[PBEsol] Rh-Cu-Al compound RhCuAl3 (I4mm): formation energy = -0.48 eV per atom
[HSE06] Mg5ZnO6 (P-4m2), at 3 GPa: calculated Eg = 3.97 eV
[DSH] scandium gallium aluminum nitride ScGaAl2N4 (Pm), 16 GPa: calculated Eg = 5.24 eV
[PET-OMat-S (machine-learned potential)] potassium indium tungsten oxide KInW2O8 (P-3m1) (remark: without LO-TO splitting): ω_max(Γ) = 952 1/cm
[PBEsol] In5AlAs2Sb4 (P3m1), +2% biaxial strain in the (0001) plane, other dimensions held: lowest optical phonon frequency at Γ (imaginary shown as negative) = 23.95 1/cm
[optB88-vdW] YVB4 (P6/mmm): mean density of states in a window of roughly ±0.2 eV centred on EF = 0.213 states/eV per atom
[r2SCAN] Mn-Co-Sn compound MnCo2Sn3 (Cmmm), (100) plane strained biaxially by +2%: mean density of states in a window of roughly ±0.2 eV centred on EF = 0.569 states/eV per atom, spin polarization P close to the Fermi level = -9.50 %, largest atomic spin magnetic moment = 3.597 μB
[r2SCAN] RbKBaSrBr6 (R3): calculated Eg = 5.19 eV
[r²SCAN+rVV10] Ge6SiC (P3m1): mean density of states in a window of roughly ±0.2 eV centred on EF = 0.061 states/eV per atom
[HSE06] ZrMnCoGe (F-43m), +3% biaxial strain in the (001) plane: lowest optical phonon frequency at Γ (imaginary shown as negative) = 172.2 1/cm
[r2SCAN] lanthanum zinc nitride LaZnN (P4_2/mmc): mean atomic volume = 18.2 A^3/atom
[r2SCAN] HfOTe (P4/nmm): mean atomic volume = 20.2 A^3/atom
[PBEsol] CdHgSeTe (R3m): calculated Eg = 0.00 eV
[r2SCAN] La2Ni2O3N (Fmmm): formation energy = -2.02 eV per atom
[r2SCAN] anticotunnite Li2O, +1% axial strain in the [010] direction: a = 5.050 angstrom, b lattice parameter = 3.121 angstrom, cell length c = 5.803 angstrom, density = 2.170 g/cm³, mean NN distance = 1.938 angstrom, shortest O–X distance (X in the first shell) = 1.932 angstrom [experimental value: unstrained Li2O (Fm-3m): density = 2.013 g/cm³ (given as specific gravity)]
[PBEsol] titanium germanide Ti2Ge (I4/mcm): lowest optical phonon frequency at Γ (imaginary shown as negative) = 118.8 1/cm